Formula	System	Theory	Remark	Result
an N vacancy with added 2 F near the interface of Al2O3 on GaN(0001)	0.9 Å into the GaN from interface 2, the N face, (000-1), of GaN against Al2O3	r²SCAN	one site in one model; includes a wider rearrangement of the stack; its depth differs with its charge; not checked against measurements	final-minus-initial energy of the passivation reaction, exchanging atoms with molecular F2, at EF = Ev + Eg/2 of GaN -7.71 eV; passivation reaction energy (negative if exothermic) from 2 HF, releasing H2 (Fermi level at mid-gap of GaN) -2.08 eV
near-interface V_O–F complex for SiO2 on polar-face 4H-SiC	2.6 Å from interface 1 on the amorphous SiO2 side, Si-face (0001) 4H-SiC/SiO2 interface	HSE	one site in one model; not checked against measurements	ΔE_rxn of passivation by atom exchange with molecular F2 (< 0 if exothermic, mid-gap Fermi level in 4H-SiC) -4.15 eV; passivation reaction energy (negative if exothermic) from HF, releasing 1/2 H2, Fermi level at mid-gap of 4H-SiC -1.24 eV
O vacancy with added 2 F near the interface of HfO2/SiO2 on Si(001) (model 2)	0.0 Å below the upper SiO2/Si(001) interface (interface 1), in the Si	HSE	one site in one model; not checked against measurements	defect passivation energy with chemical potentials set by F2 molecules (Fermi energy at Si midgap, negative if exothermic) -7.88 eV; passivation reaction energy (negative if exothermic) from 2 HF, releasing H2 (Fermi level at mid-gap of Si) -2.07 eV
an O vacancy with added 2 F near the interface of orthorhombic Hf0.5Zr0.5O2(100) on amorphous SiO2	5.7 Å into the amorphous SiO2 from interface 1	HSE	one site in one model; includes a wider rearrangement of the stack; not checked against measurements	passivation reaction energy with F2 molecules as atom reservoir (exothermic if negative), Fermi level at midgap of orthorhombic Hf0.5Zr0.5O2 -8.95 eV; passivation reaction energy (negative if exothermic) from 2 HF, releasing H2 (Fermi level at mid-gap of orthorhombic Hf0.5Zr0.5O2) -3.14 eV
Ge dangling bond with three O back-bonds plus an added F atom near the interface between GeO2 and Ge(110)	2.0 Å deep in a-GeO2, measured from interface 2	HISS	one site in one model; the site was built around H, so may be tight; a lower structure may be missing; not checked against measurements	defect passivation energy with chemical potentials set by F2 molecules (Fermi energy at Ge midgap, negative if exothermic) -4.58 eV; passivation energy with HF, releasing 1/2 H2 (negative if exothermic, Fermi level at Ge midgap) -1.54 eV